DFT-HSE06 run on TaRu3 in P63/mmc, neutral Ta vacancy, 24-atom cell, Ru-rich (remark: doubtful: it includes the strain energy of another functional's geometry) finished: defect formation energy = 3.66 eV
MACE-MPA-0 (machine-learned potential) run on Sc6ZnIn in P4/mmm, no. 123, v_Sc^0 defect (next to 4 In and 8 Sc), 32-atom supercell, elemental reference states finished: defect formation energy = 1.62 eV